Calculated properties

According to r²SCAN, a (100)-oriented surface of zirconium nitride Zr4N3 (space group No. 139) (6.8 Å thick) has an electron work function of 2.60 eV.

According to HSE, a (10-10)-oriented surface of titanium copper silicide Ti3Cu4Si2 (space group No. 189) (15.7 Å thick) has an electron work function of 3.57 eV.

At the MS-B86bl level, a (010)-oriented surface of intermetallic Au2Ag3 (space group No. 71) (8.2 Å thick) shows an electron work function of 4.31 eV.

At the optB88-vdW level, the (001) surface of IrGe4 (space group Ccce) (11.4 Å film) shows an electron work function of 4.52 eV.

According to GGA-PBEsol, a (11-20)-oriented surface of intermetallic Ru2Ir2CuAl3 (space group No. 166) (8.4 Å thick) has an electron work function of 4.95 eV.

At the r²SCAN level, the (100) surface of Au3AgIn5 (space group I-4m2) (6.9 Å film) shows an electron work function of 4.25 eV.

At the HSEsol level, a (100)-oriented surface of hafnium iridium germanide HfIrGe (space group No. 62) (12.9 Å thick) shows an electron work function of 3.23 eV.

At the HSE level, a (100)-oriented surface of P1 Ru2 Si1 Sr1 (space group No. 107) (6.2 Å thick) shows an electron work function of 3.85 eV.

According to GGA-PBEsol, a (110)-oriented surface of intermetallic TiRuCoAl (space group No. 216) (8.3 Å thick) has an electron work function of 4.58 eV.

At the vdW-DF-cx level, the (100) surface of TiIrAl2 (space group I-4m2) (7.8 Å film) shows an electron work function of 4.04 eV.

According to r²SCAN, a (11-20)-oriented surface of intermetallic LaYZn2In2 (space group No. 164) (9.3 Å thick) has an electron work function of 3.68 eV.

At the GGA-PBEsol level, the (100) surface of V6Mo (space group C2/m) (13.3 Å film) shows an electron work function of 4.06 eV.

According to optB88-vdW, a (010)-oriented surface of ordered W0.6Mo0.4 (space group No. 69) (8.9 Å thick) has an electron work function of 4.94 eV.

At the GGA-PBEsol level, a (100)-oriented surface of lutetium copper cobalt phosphide LuCuCoP2 (space group No. 119) (7.5 Å thick) shows an electron work function of 4.03 eV.

According to HSE, the (110) surface of Ca4ZnAl (space group P4/mmm) (10.4 Å film) has an electron work function of 2.97 eV.

According to HSE, a (001)-oriented surface of calcium iridium phosphide CaIrP (space group No. 198) (12.3 Å thick) has an electron work function of 3.90 eV.